Computed values

According to HSE06, a defect pair of a Hf-on-Al substitution and a N vacancy defect in w-aluminium nitride (charge -1, spin 1/2, about C1 symmetry, nucleus: N with 4 Al at 1.87 to 1.96 Å, 3.53 Å from the atom with the most spin, mean of 2 alike) has a net p spin on the atom (in its PAW sphere) of 0.033 electrons. At the HSE06 level, a defect pair of a La-on-Hf substitution and a S-on-O substitution in baddeleyite-type hafnium(IV) oxide (charge 0, spin 1/2, on the O site with 3 Hf at a mean 2.08 Å, about C1 symmetry, nucleus: O with 3 Hf at 2.09 to 2.23 Å and 1 La at 2.42 Å, 3.01 Å from the atom with the most spin) (remark: this charge is never the stable one) shows a net p spin on the atom (in its PAW sphere) of 0.018 electrons.